Simulation summary

## Ta₃WN₄ (space group P-6m2)
PBEsol results
volume: 10.5 Å³/atom

## TaMoRu4Rh2 (space group P4/mmm)
HSE12s results
computed band gap: 0.00 eV

## HgTeS2 (space group C2/m)
LDA results
remark: doubtful: it relaxed to a cell whose proportions differ from the given one's by over 8%
volume: 23.3 Å³/atom

## Ac₂SH₄ (space group R-3m)
PET-OMat-S+D3(BJ) (machine-learned potential) results
volume: 15.4 Å³/atom

## magnesite (MgCO3) (space group R-3c), -0.75% biaxial strain in the (0001) plane
GLLB-SC results
hole mass (harmonic mean over directions): 3.277 m_e

## Ca₂RhNiZn (space group Cm)
r²SCAN results
volume: 19.4 Å³/atom

## TiNi3In2 (space group P4/mmm)
PBEsol results
remark: without LO-TO splitting
highest zone-center phonon: 288 cm-1

## BaHfP2 (space group C2/m)
LDA results
density of states within about 0.4 eV of the Fermi level: 0.227 states/eV per atom

## ZrVC (space group C2/m)
r²SCAN results
volume: 14.0 Å³/atom

## N3SO2F (space group Cc)
HSE06+D3(BJ) results
remark: without LO-TO splitting
highest zone-center phonon: 2354 cm-1

## LiMgBi (space group P6₃mc)
PBE0 results
computed smallest direct gap: 1.277 eV
expt.: LiMgBi (antifluorite type, F-43m): band gap 0.4 eV

## SrLaAu2P2 (space group P-3m1)
PBEsol results
resistivity at 300 K: 74.1 μΩ cm

## cadmium thioaluminate (space group P-42m)
r²SCAN results
formation energy: -1.16 eV/atom

## PbMn₂I₆ (space group C2/m)
rVV10 results
lowest optical phonon at the zone centre (negative if imaginary): 25.45 cm⁻¹

## LaPdInGa₂ (space group I-4m2), lattice fixed to that of LaPdHgGa₂
HSE06 results
density of states within about 0.2 eV of the Fermi level: 0.320 states/eV per atom

## LuFeO₃ (space group R-3c)
LDA results
magnetic moment: 0.61 μB/atom
expt.: LuFeO3 (orthoferrite, Pnma): saturation moment per atom 0.0108 μB (in a saturating field, weak ferromagnetic moment of canted antiferromagnet)

## ordered Hf₀.₅Zr₀.₅O₂ (space group P-4m2), at p = 2.5 GPa
r²SCAN results
remark: without LO-TO splitting
highest zone-center phonon: 675 cm-1

## ordered Sn₀.₅Si₀.₅O₂ (space group Cmmm), +2% [001] uniaxial strain
r²SCAN results
energy relative to the unstrained cell: 4.631 meV/atom
uniaxial stress, positive in tension: 7.526 GPa

## MnV₄W (space group F-43m)
PBEsol results
magnetic moment: 0.28 μB/atom

## Zn₄Mg₂Se₄TeS (space group Cm)
r2SCANh results
computed band gap: 1.94 eV

## MgHfIrRh (space group F-43m)
SevenNet-l3i5 (machine-learned potential) results
longitudinal speed of sound in a polycrystal: 4.245 km/s
transverse speed of sound in a polycrystal: 1.839 km/s
elastic Debye temperature: 244.1 K

## Mg₂CdZn₃Te₆ (space group P3m1), +1.6% biaxial strain parallel to (0001)
r²SCAN results
lattice constant a: 4.516 Å
lattice constant c: 21.74 Å
density: 4.855 g/cm³
mean distance to the nearest neighbour: 2.716 Å
shortest distance from Mg to its first shell of neighbours: 2.779 Å
longest distance from Mg to its first shell of neighbours: 2.794 Å

## LaCuO₂ (space group P6₃/mmc)
PET-MAD-S 1.6+D3(BJ) (machine-learned potential) results
elastic constant C44: 11.26 GPa
Poisson's ratio (Hill average): 0.386

## Pb2SrS3 (space group P-3m1)
MS0 results
hole mass (harmonic mean over directions): 0.302 m_e